Computed values

Formula & Symmetry & Method & Density of states within about 0.2 eV of the Fermi level [states/eV per atom] & Mean Fermi velocity [10⁵ m/s] \\
\hline
tetragonal MgPtCu2 & P4/mmm & WC & 0.209 & 8.552 \\